Calculated properties

With PBE with spin-orbit coupling in second variation, we obtain for low-temperature phase MnBi (P63/mmc) an anisotropy constant K in PBE of -2.14 MJ/m³, an anisotropy energy per magnetic atom in PBE of -0.650 meV and an orbital moment of the most magnetic atom in PBE of 0.114 μB.
Calculations on LaMnOsO6 (P312) with PBE with spin-orbit coupling in second variation yield an anisotropy constant K in PBE of 30.12 MJ/m³, an anisotropy energy per magnetic atom in PBE of 10.99 meV and an orbital moment of the most magnetic atom in PBE of -0.018 μB.